Computed values

crystal  space group  theory  E<sub>onset</sub> (direct absorption, α = 1/μm) [eV]  calculated energy difference ΔE (absorption onset minus band gap) [eV]  E<sub>onset</sub> (direct absorption, α = 10/μm) [eV]  coefficient of direct absorption for 589 nm light [per μm]  ideal solar cell efficiency for a 0.5 μm thick absorber with direct absorption only [%]
BaGaUO5  C2/c  r²SCAN+U shifted to the HSE06 gap  5.29  1.37  5.55  0.00  0.0
AgGeNbO5  C2/c  r²SCAN shifted to the HSE06 gap  3.67  0.39  4.01  0.00  0.9
MgH<sub>4</sub>C<sub>4</sub>O<sub>6</sub>  I222, no. 23  r²SCAN shifted to the HSE06 gap  6.46  0.24  6.53  0.00  0.0
Cs<sub>2</sub>LiAgF<sub>4</sub>  I-4, no. 82  r²SCAN shifted to the HSE06 gap  5.56  0.88  7.46  0.00  0.0
KNaUF6  P-3  r²SCAN+U shifted to the HSE06 gap  4.54  0.84  6.97  0.00  0.0
AlH<sub>2</sub>P<sub>3</sub>O<sub>10</sub>·2H<sub>2</sub>O  P2/c, no. 13  r²SCAN+rVV10 shifted to the HSE06 gap  8.29  0.51  9.68  0.00  0.0
C<sub>6</sub>H<sub>12</sub>ClCuNO<sub>5</sub>  Cc, no. 9  r²SCAN+rVV10 shifted to the HSE06 gap  4.03  0.28  5.24  0.00  0.0
C<sub>24</sub>H<sub>34</sub>O<sub>14</sub>  P-1, no. 2  r²SCAN+rVV10 shifted to the HSE06 gap  5.04  0.03  5.06  0.00  0.0
Na<sub>3</sub>LiTeO<sub>5</sub>  P-1, no. 2  r²SCAN shifted to the HSE06 gap  4.71  0.41  5.44  0.00  0.0
KOH·4H2O  P21/c  r²SCAN+rVV10 shifted to the HSE06 gap  6.87  0.21  7.77  0.00  0.0
C<sub>8</sub>H<sub>10</sub>Cl<sub>2</sub>N<sub>6</sub>Zn  C2/c, no. 15  r²SCAN+rVV10 shifted to the HSE06 gap  4.10  0.17  4.28  0.00  0.0
Rb<sub>2</sub>BaThO<sub>4</sub>  P2/m, no. 10  r²SCAN shifted to the HSE06 gap  4.53  0.45  5.34  0.00  0.0